Calculated properties

tetragonal LaAsO4 [I41/amd]; vdW-DF-cx; ΔEf: -2.44 eV atom⁻¹ [measured: LaAsO4 (P21/c): formation enthalpy = -1556.9 kJ/mol (298 K)]
triclinic AgTiCl6 [P-1]; HSE06 (remark: doubtful: it relaxed to a cell whose proportions differ from the given one's by over 8%); cell volume per atom: 29.4 Å3/atom
monoclinic Cd2PbSe2S [Cm]; r2SCAN; D_calc: 5.608 g/cm^3; mean distance to the closest neighbouring atom: 2.635 Å; cell parameter a: 14.71 Å; b: 4.310 Å; unit-cell edge length c: 6.234 Å; lattice angle β of the conventional cell: 111.2 deg
rhombohedral GeSc2Te4 [R-3m], +0.5% biaxial strain parallel to (0001); r2SCAN+rVV10; perpendicular strain ε⊥ along the (0001) normal: -0.339 %
tetragonal Co2BaSb2 [I4/mmm]; r2SCAN; isotropic aggregate VS: 2.123 km s⁻¹; θD from elastic constants: 246.5 K
tetragonal ordered Sr0.5Ca0.5Te [P4/mmm]; BLYP; cell volume per atom: 37.0 Å3/atom
CsLi2CeCl6 [R-3]; MGGAC; net magnetization: 0.10 μB per atom
CuAgZn2 [Fm-3m]; HISS; density of states N(E) averaged over approximately EF ± 0.2 eV: 0.205 states/eV per atom; average electron speed at the Fermi level: 16.61 10⁵ m/s; isotropic shear modulus μ (Hill approximation): 32.45 GPa; E_VRH: 88.24 GPa; stiffness matrix element C11: 116.6 GPa; stiffness matrix element C12: 98.74 GPa